Calculated properties

PET-MAD-S 1.6 (machine-learned potential) run on SnPb5Si2 (P3m1, No. 156), external pressure of 3 GPa finished: atomic volume = 32.7 Å³/atom
DFT-PBE run on SnTiSi2O8 (Pmmm, No. 47), fixed SnGeSi2O8 cell finished: calculated direct band gap = 1.426 eV
MACE-MPA-0 (machine-learned potential) run on Sr2HfZrO6 (C2/m) finished: enthalpy of formation = -3.48 eV per atom
DFT (LDA) run on YSc2As3 (P4/mmm, No. 123) finished: enthalpy of formation = -1.48 eV per atom
DFT-PBEsol run on ScInAlN3 (Cm, No. 8) finished: unit cell dimension a = 16.17 Å, unit-cell parameter b = 3.112 Å, c-axis length = 5.477 Å, ρ = 5.837 g/cm3, average nearest-neighbor distance = 2.103 Å, lattice angle β of the conventional cell = 109.1 °
SevenNet-l3i5 (machine-learned potential) run on Hg2PBr (R3m) (remark: without LO-TO splitting) finished: highest phonon wavenumber at q = 0 (without LO–TO splitting) = 278 cm⁻¹
rev-vdW-DF2 run on CAsH6F, two-dimensional (2D) nanosheet (remark: doubtful) finished: E_vac − E_VBM = 6.67 eV
MACE-MPA-0 (machine-learned potential) run on ZrSnSe4 (I-4, No. 82) (remark: doubtful: it relaxed to a cell whose proportions differ from the given one's by over 8%) finished: wavenumber of the lowest-lying optical phonon at the Brillouin zone centre (negative if imaginary) = 28.94 cm⁻¹